First-principles data

formula  functional  remark  result  expt.
Pd(111) on TiO2(001) (anatase structure)  r2SCAN+rVV10 with HSE06 band edges  -  electron injection barrier 0.665 eV  Pd on TiO2: Schottky barrier for electrons 0.67 eV (initial value in air, before hydrogen exposure)
Td-WTe<sub>2</sub> contact to 1L-InSe  r2SCAN+rVV10 with HSE06 band edges  this method failed a lab check: a barrier's change between two contacts, against spectra  electron injection barrier 0.579 eV; hole injection barrier 1.83 eV  -
Im-3m Na(110) on P2/c GdTaO4(001)  r2SCAN+rVV10 with HSE06 band edges  this method failed a lab check: a barrier's change between two metals on one substrate; 4f levels left out  electron injection barrier 0.399 eV; hole injection barrier 5.20 eV  -
TbAs(100) (Fm-3m)/HfO<sub>2</sub>(111) (P2<sub>1</sub>/c) interface  r2SCAN+rVV10 with HSE06 band edges  this method failed a lab check: a barrier's change between two metals on one substrate; 4f levels left out  electron injection barrier 1.53 eV; hole injection barrier 4.13 eV  -
Ta(110) (Im-3m)/CaGa<sub>2</sub>As<sub>2</sub>(11-20) (R-3m) interface, lattice match 2  r2SCAN+rVV10 with HSE06 band edges  this method failed a lab check: a barrier's change between two metals on one substrate  electron injection barrier 0.713 eV; hole injection barrier -0.310 eV  -
Bi on Ga2AsSb(001)  r2SCAN with HSE06 band edges  this method failed a lab check: a barrier's change between two contacts on one III–V crystal; this method failed a lab check: a barrier's change between two nitrides or other such compounds on Si or Ge  electron injection barrier 0.0160 eV; hole injection barrier 0.396 eV  -
Mo<sub>2</sub>N(101) (I4<sub>1</sub>/amd)/CuAlO<sub>2</sub>(11-20) (P6<sub>3</sub>/mmc) interface  r2SCAN+rVV10 with HSE06 band edges  this method failed a lab check: a barrier's change between two metals on one substrate  electron injection barrier 1.59 eV; hole injection barrier 1.91 eV  -
SrSi on Ge(001)  r2SCAN with HSE06 band edges  -  electron injection barrier 0.485 eV; hole injection barrier 0.168 eV  -
NbN(10-12) (P-6m2)/Cu<sub>2</sub>ZnSnSe<sub>4</sub>(001) (I-4) interface, lattice match 4  r2SCAN+rVV10 with HSE06 band edges  this method failed a lab check: a barrier's change between two metals on one substrate  electron injection barrier 0.121 eV; hole injection barrier 0.642 eV  -
Fm-3m TiN(100) on Pna21 BiInO3(110)  r2SCAN+rVV10 with HSE06 band edges  this method failed a lab check: a barrier's change between two metals on one substrate  electron injection barrier 1.95 eV; hole injection barrier 1.89 eV  -
Mo(110) (Im-3m)/MgPdF<sub>6</sub>(01-12) (R-3) interface  r2SCAN+rVV10 with HSE06 band edges  this method failed a lab check: a barrier's change between two metals on one substrate  electron injection barrier 1.12 eV; hole injection barrier 3.12 eV  -
P63/mmc Mg(0001) on R-3m RbTbSe2(10-14), fit 2  r2SCAN+rVV10 with HSE06 band edges  this method failed a lab check: a barrier's change between two metals on one substrate; 4f levels left out  electron injection barrier 0.533 eV; hole injection barrier 2.01 eV  -
TiRu(100) (Pm-3m)/Cu<sub>2</sub>CdSiS<sub>4</sub>(010) (Pmn2<sub>1</sub>) interface  r2SCAN+rVV10 with HSE06 band edges  this method failed a lab check: a barrier's change between two metals on one substrate  electron injection barrier 1.54 eV; hole injection barrier 0.819 eV  -
NbN(100) (Fm-3m)/CsBr(110) (Pm-3m) interface, lattice match 2  r2SCAN+rVV10 with HSE06 band edges  this method failed a lab check: a barrier's change between two metals on one substrate  electron injection barrier 1.59 eV; hole injection barrier 3.98 eV  -
Cu(001)/X2 oxyorthosilicate-type Y<sub>2</sub>SiO<sub>5</sub>(001) interface  r2SCAN+rVV10 with HSE06 band edges  -  electron injection barrier 3.42 eV  -
ScGe(010) (Cmcm)/GdScO<sub>3</sub>(100) (Pnma) interface, lattice match 3  r2SCAN+rVV10 with HSE06 band edges  this method failed a lab check: a barrier's change between two metals on one substrate; 4f levels left out  electron injection barrier 2.10 eV; hole injection barrier 4.18 eV  -
Ag(100) (Fm-3m)/SrZn<sub>2</sub>As<sub>2</sub>(10-11) (P-3m1) interface  r2SCAN+rVV10 with HSE06 band edges  this method failed a lab check: a barrier's change between two metals on one substrate  electron injection barrier 0.721 eV; hole injection barrier 0.366 eV  -
W(110)/Ga<sub>2</sub>O<sub>3</sub>(100) (β-gallia type) interface  r2SCAN+rVV10 with HSE06 band edges  -  electron injection barrier 0.718 eV  W on Ga2O3 (β): Schottky barrier for electrons 1.05 eV (unintentionally doped, e-beam evaporated contact, ideality factor 2.68, I-V)
NiTe<sub>2</sub> contact to 1L-SnSe<sub>2</sub>  r2SCAN+rVV10 with HSE06 band edges  this method failed a lab check: a barrier's change between two contacts, against spectra  electron injection barrier 0.142 eV; hole injection barrier 1.29 eV  -
Fm-3m TiN(100)/P4/mmm K2PtCl4(001) interface  r2SCAN+rVV10 with HSE06 band edges  this method failed a lab check: a barrier's change between two metals on one substrate  electron injection barrier 0.470 eV; hole injection barrier 2.60 eV  -
NiAl(110) (Pm-3m)/MgMoN<sub>2</sub>(10-12) (P6<sub>3</sub>/mmc) interface  r2SCAN+rVV10 with HSE06 band edges  this method failed a lab check: a barrier's change between two metals on one substrate  electron injection barrier 1.13 eV; hole injection barrier 0.148 eV  -
TiSb<sub>2</sub>(101) (I4/mcm)/CdSe(10-10) (P6<sub>3</sub>mc) interface  r2SCAN+rVV10 with HSE06 band edges  this method failed a lab check: a barrier's change between two metals on one substrate  electron injection barrier 0.0798 eV; hole injection barrier 1.38 eV  -
amorphous Al0.5La0.5O0.91N0.39 on GaN  r2SCAN with hybrid band edges  a learned potential made the glass; this method failed a lab check: barrier for electrons  conduction-edge offset (Al<sub>0.5</sub>La<sub>0.5</sub>O<sub>0.91</sub>N<sub>0.39</sub> minus GaN) 1.50 eV  -
TaS<sub>2</sub>(0001) (P6<sub>3</sub>/mmc)/CrN(100) (Fm-3m) interface  r2SCAN+rVV10 with HSE06 band edges  this method failed a lab check: a barrier's change between two metals on one substrate  electron injection barrier 0.799 eV; hole injection barrier 0.820 eV  -